{"formula": "SrCo(SeO4)2", "sg": "R-3", "xc": "r2SCAN+U shifted to the HSE06 gap", "direct absorption edge (α = 1 μm⁻¹) [eV]": 4.88, "computed blueshift of the absorption onset from the bandgap [eV]": 0.67, "direct absorption edge (α = 10 μm⁻¹) [eV]": 5.78, "direct absorption coefficient at 589 nm [per μm]": 0.00, "ideal solar cell efficiency η (thickness L = 0.5 μm, direct absorption) [%]": 0.0}
{"formula": "AsBi3O7", "sg": "R3m", "xc": "r2SCAN shifted to the HSE06 gap", "direct absorption edge (α = 1 μm⁻¹) [eV]": 3.53, "computed blueshift of the absorption onset from the bandgap [eV]": 0.13, "direct absorption edge (α = 10 μm⁻¹) [eV]": 4.14, "direct absorption coefficient at 589 nm [per μm]": 0.00, "ideal solar cell efficiency η (thickness L = 0.5 μm, direct absorption) [%]": 1.2}
{"formula": "CrLaO6SnSr", "sg": "Pc", "xc": "r2SCAN+U shifted to the HSE06 gap", "direct absorption edge (α = 1 μm⁻¹) [eV]": 4.21, "computed blueshift of the absorption onset from the bandgap [eV]": 0.43, "direct absorption edge (α = 10 μm⁻¹) [eV]": 5.80, "direct absorption coefficient at 589 nm [per μm]": 0.00, "ideal solar cell efficiency η (thickness L = 0.5 μm, direct absorption) [%]": 0.0}
{"formula": "BrHPbS", "sg": "C2/m", "xc": "r2SCAN+rVV10 shifted to the HSE06 gap", "direct absorption edge (α = 1 μm⁻¹) [eV]": 3.10, "computed blueshift of the absorption onset from the bandgap [eV]": 0.23, "direct absorption edge (α = 10 μm⁻¹) [eV]": 3.88, "direct absorption coefficient at 589 nm [per μm]": 0.00, "ideal solar cell efficiency η (thickness L = 0.5 μm, direct absorption) [%]": 3.0}
{"formula": "CrF6NaZn", "sg": "P-31c", "xc": "r2SCAN+U shifted to the HSE06 gap", "direct absorption edge (α = 1 μm⁻¹) [eV]": 6.09, "computed blueshift of the absorption onset from the bandgap [eV]": 0.08, "direct absorption edge (α = 10 μm⁻¹) [eV]": 7.62, "direct absorption coefficient at 589 nm [per μm]": 0.00, "ideal solar cell efficiency η (thickness L = 0.5 μm, direct absorption) [%]": 0.0}
{"formula": "Cl6LiPaTl", "sg": "P-31c", "xc": "r2SCAN+rVV10 shifted to the HSE06 gap", "direct absorption edge (α = 1 μm⁻¹) [eV]": 4.68, "computed blueshift of the absorption onset from the bandgap [eV]": 1.28, "direct absorption edge (α = 10 μm⁻¹) [eV]": 6.22, "direct absorption coefficient at 589 nm [per μm]": 0.00, "ideal solar cell efficiency η (thickness L = 0.5 μm, direct absorption) [%]": 0.3}
{"formula": "N2O5Zr4", "sg": "P1", "xc": "r2SCAN shifted to the HSE06 gap", "direct absorption edge (α = 1 μm⁻¹) [eV]": 3.96, "computed blueshift of the absorption onset from the bandgap [eV]": 0.55, "direct absorption edge (α = 10 μm⁻¹) [eV]": 4.33, "direct absorption coefficient at 589 nm [per μm]": 0.00, "ideal solar cell efficiency η (thickness L = 0.5 μm, direct absorption) [%]": 0.1}
{"formula": "Li4O6TaV", "sg": "C2", "xc": "r2SCAN+U shifted to the HSE06 gap", "direct absorption edge (α = 1 μm⁻¹) [eV]": 3.18, "computed blueshift of the absorption onset from the bandgap [eV]": 0.26, "direct absorption edge (α = 10 μm⁻¹) [eV]": 4.56, "direct absorption coefficient at 589 nm [per μm]": 0.00, "ideal solar cell efficiency η (thickness L = 0.5 μm, direct absorption) [%]": 1.1}
{"formula": "BaS6Sr5", "sg": "C2/m", "xc": "r2SCAN+rVV10 shifted to the HSE06 gap", "direct absorption edge (α = 1 μm⁻¹) [eV]": 3.75, "computed blueshift of the absorption onset from the bandgap [eV]": 0.39, "direct absorption edge (α = 10 μm⁻¹) [eV]": 4.00, "direct absorption coefficient at 589 nm [per μm]": 0.00, "ideal solar cell efficiency η (thickness L = 0.5 μm, direct absorption) [%]": 0.3}
{"formula": "Na2In2B2P4O16(OH)2", "sg": "P21/c", "xc": "r2SCAN shifted to the HSE06 gap", "direct absorption edge (α = 1 μm⁻¹) [eV]": 7.03, "computed blueshift of the absorption onset from the bandgap [eV]": 0.64, "direct absorption edge (α = 10 μm⁻¹) [eV]": 7.70, "direct absorption coefficient at 589 nm [per μm]": 0.00, "ideal solar cell efficiency η (thickness L = 0.5 μm, direct absorption) [%]": 0.0}
{"formula": "AgAsO4Sr", "sg": "Imma", "xc": "r2SCAN shifted to the HSE06 gap", "direct absorption edge (α = 1 μm⁻¹) [eV]": 4.11, "computed blueshift of the absorption onset from the bandgap [eV]": 1.05, "direct absorption edge (α = 10 μm⁻¹) [eV]": 4.78, "direct absorption coefficient at 589 nm [per μm]": 0.00, "ideal solar cell efficiency η (thickness L = 0.5 μm, direct absorption) [%]": 0.3}
{"formula": "CrTa2O5N", "sg": "C2/m", "xc": "r2SCAN+U shifted to the HSE06 gap", "direct absorption edge (α = 1 μm⁻¹) [eV]": 3.56, "computed blueshift of the absorption onset from the bandgap [eV]": 0.42, "direct absorption edge (α = 10 μm⁻¹) [eV]": 3.82, "direct absorption coefficient at 589 nm [per μm]": 0.00, "ideal solar cell efficiency η (thickness L = 0.5 μm, direct absorption) [%]": 1.1}